r2SCAN+U gives Zn2FeScO5 (space group C2/m) a largest atomic magnetic moment of 3.80 Bohr magnetons, a net magnetization of 0.00 T and an energy by which FM order is favored over the best competing order of -135 meV per magnetic atom.

r²SCAN predicts that cubic La₃O₁₁Re₃ (space group Pn-3, no. 201) has a largest atomic magnetic moment of 0.60 Bohr magnetons, a net magnetization of 0.00 T, a magnitude of the spin polarization at the Fermi level of 0.00 % and an energy by which FM order is favored over the best competing order of -26 meV per magnetic atom.

r²SCAN gives orthorhombic MgMn₂Pd₃ (space group Cmme, no. 67) a largest atomic magnetic moment of 4.17 Bohr magnetons, a net magnetization of 0.00 T, a magnitude of the spin polarization at the Fermi level of 0.00 % and an energy by which FM order is favored over the best competing order of -79 meV per magnetic atom.

r²SCAN gives orthorhombic Al₃As₈Ba₃Fe₃Li₆P (space group Pmmn, no. 59) a largest atomic magnetic moment of 2.83 Bohr magnetons, a net magnetization of 0.00 T, a magnitude of the spin polarization at the Fermi level of 0.00 % and an energy by which FM order is favored over the best competing order of -351 meV per magnetic atom.

r2SCAN+rVV10 gives monoclinic GdN₄NbSi (space group P2₁/c, no. 14) (remark: the magnetic order is undecided) a largest atomic magnetic moment of 6.86 Bohr magnetons, a net magnetization of 0.97 T and an energy by which FM order is favored over the best competing order of 0.0 meV per magnetic atom.

r²SCAN predicts that CoIr (space group P-6m2) has a largest atomic magnetic moment of 2.16 Bohr magnetons, a net magnetization of 1.17 T, a magnitude of the spin polarization at the Fermi level of 43 % and an energy by which FM order is favored over the best competing order of 47 meV per magnetic atom.

r2SCAN+U predicts that V2SiO6 (space group Cm) has a largest atomic magnetic moment of 0.74 Bohr magnetons, a net magnetization of 0.00 T and an energy by which FM order is favored over the best competing order of -21 meV per magnetic atom.

r²SCAN predicts that trigonal C₁₈Os₈Ta₂₁ (space group P-3, no. 147) (remark: the magnetic order is undecided) has a largest atomic magnetic moment of 0.16 Bohr magnetons, a net magnetization of 0.01 T, a magnitude of the spin polarization at the Fermi level of 2 % and an energy by which FM order is favored over the best competing order of 0.0 meV per magnetic atom.

r²SCAN gives CrHfN (space group P4/nmm) a largest atomic magnetic moment of 1.87 Bohr magnetons, a net magnetization of 0.00 T, a magnitude of the spin polarization at the Fermi level of 0.00 % and an energy by which FM order is favored over the best competing order of -208 meV per magnetic atom.

r²SCAN gives TiRuO4 (space group P2/c) a largest atomic magnetic moment of 1.12 Bohr magnetons, a net magnetization of 0.00 T and an energy by which FM order is favored over the best competing order of -35.6 meV per magnetic atom.

HSE06 gives Sr3VSb3 (space group Cmce) (remark: the magnetic order is undecided) a largest atomic magnetic moment of 2.20 Bohr magnetons, a net magnetization of 0.05 T and an energy by which FM order is favored over the best competing order of -42 meV per magnetic atom.

r2SCAN+rVV10 gives orthorhombic CuO₆Sc₂Te (space group Pbcm, no. 57) a largest atomic magnetic moment of 0.65 Bohr magnetons, a net magnetization of 0.00 T and an energy by which FM order is favored over the best competing order of -21 meV per magnetic atom.

r²SCAN predicts that trigonal C₂Co₃ (space group P-3m1, no. 164) has a largest atomic magnetic moment of 1.96 Bohr magnetons, a net magnetization of 1.42 T, a magnitude of the spin polarization at the Fermi level of 53 % and an energy by which FM order is favored over the best competing order of 15 meV per magnetic atom.

r²SCAN predicts that monoclinic F₇PdScZn (space group P2₁/c, no. 14) has a largest atomic magnetic moment of 1.38 Bohr magnetons, a net magnetization of 0.00 T and an energy by which FM order is favored over the best competing order of -72.9 meV per magnetic atom.

r2SCAN+U+rVV10 predicts that BiCoGaO6 (space group P312) has a largest atomic magnetic moment of 0.93 Bohr magnetons, a net magnetization of 0.00 T and an energy by which FM order is favored over the best competing order of -6 meV per magnetic atom.

r2SCAN+U predicts that rhombohedral tungsten(III) oxide (space group R-3c, no. 167) has a largest atomic magnetic moment of 1.28 Bohr magnetons and a net magnetization of 0.00 T.

r2SCAN+rVV10 predicts that rhombohedral Ag₃Cl₆Ru (space group R-3, no. 148) has a largest atomic magnetic moment of 0.72 Bohr magnetons, a net magnetization of 0.00 T and an energy by which FM order is favored over the best competing order of -3 meV per magnetic atom.

r²SCAN gives monoclinic Mn₃N₂Ni₃ (space group C2, no. 5) a largest atomic magnetic moment of 3.05 Bohr magnetons, a net magnetization of 0.00 T, a magnitude of the spin polarization at the Fermi level of 0.00 % and an energy by which FM order is favored over the best competing order of -67 meV per magnetic atom.

r²SCAN predicts that Cu2MoO3 (space group Cm) has a largest atomic magnetic moment of 0.73 Bohr magnetons.

r2SCAN+rVV10 gives FeIn2Se3S (space group P1) a largest atomic magnetic moment of 2.91 Bohr magnetons, a net magnetization of 0.00 T and a magnitude of the spin polarization at the Fermi level of 0.00 %.

r2SCAN+rVV10 gives monoclinic In₃NbS₆ (space group P2₁/m, no. 11) a largest atomic magnetic moment of 0.41 Bohr magnetons, a net magnetization of 0.00 T and an energy by which FM order is favored over the best competing order of -1 meV per magnetic atom.

r²SCAN gives tetragonal Cd₅KTi (space group P4/nmm, no. 129) (remark: the magnetic order is undecided) a largest atomic magnetic moment of 1.05 Bohr magnetons, a net magnetization of 0.00 T, a magnitude of the spin polarization at the Fermi level of 0.00 % and an energy by which FM order is favored over the best competing order of -3 meV per magnetic atom.

r²SCAN predicts that Ti2CrSn4 (space group Ama2) has a largest atomic magnetic moment of 3.33 Bohr magnetons, a net magnetization of 0.00 T, a magnitude of the spin polarization at the Fermi level of 0.00 % and an energy by which FM order is favored over the best competing order of -10 meV per magnetic atom.

r²SCAN gives tetragonal Al₃BaTi₅ (space group P4/mmm, no. 123) (remark: the magnetic order is undecided) a largest atomic magnetic moment of 0.58 Bohr magnetons, a net magnetization of 0.00 T and a magnitude of the spin polarization at the Fermi level of 0.00 %.

r2SCAN+U predicts that triclinic Cd₄CoMo₁₂O₄₈Zn₇ (space group P1, no. 1) (remark: the magnetic order is undecided) has a largest atomic magnetic moment of 2.60 Bohr magnetons, a net magnetization of 0.03 T and an energy by which FM order is favored over the best competing order of 0.0 meV per magnetic atom.

r2SCAN+U+rVV10 predicts that tetragonal MoO₇V₂ (space group P4mm, no. 99) has a largest atomic magnetic moment of 0.68 Bohr magnetons, a net magnetization of 0.00 T and an energy by which FM order is favored over the best competing order of -26 meV per magnetic atom.

r²SCAN gives Ba7Ru3Nb4O21 (space group R3) (remark: the magnetic order is undecided) a largest atomic magnetic moment of 0.43 Bohr magnetons, a net magnetization of 0.05 T, a magnitude of the spin polarization at the Fermi level of 100 % and an energy by which FM order is favored over the best competing order of 2 meV per magnetic atom.

r2SCAN+U predicts that triclinic MnO₅RhZr (space group P-1, no. 2) has a largest atomic magnetic moment of 3.73 Bohr magnetons, a net magnetization of 0.27 T, a magnitude of the spin polarization at the Fermi level of 100 % and an energy by which FM order is favored over the best competing order of -5 meV per magnetic atom.

r2SCAN+U predicts that Ni3(AsO4)2 (space group R-3m) has a largest atomic magnetic moment of 1.71 Bohr magnetons, a net magnetization of 0.00 T and an energy by which FM order is favored over the best competing order of -7 meV per magnetic atom.

r²SCAN predicts that Li5NbO4 (space group Pmmn) has a largest atomic magnetic moment of 0.70 Bohr magnetons, a net magnetization of 0.00 T and an energy by which FM order is favored over the best competing order of -4 meV per magnetic atom.

r2SCAN+U gives LaCo2AlO5 (space group P3) a largest atomic magnetic moment of 2.44 Bohr magnetons, a net magnetization of 0.00 T and an energy by which FM order is favored over the best competing order of -73 meV per magnetic atom.

r²SCAN gives orthorhombic B₃CoFe₂Ni₃ (space group Fmmm, no. 69) (remark: the magnetic order is undecided) a largest atomic magnetic moment of 2.40 Bohr magnetons, a net magnetization of 0.95 T, a magnitude of the spin polarization at the Fermi level of 39 % and an energy by which FM order is favored over the best competing order of 3 meV per magnetic atom.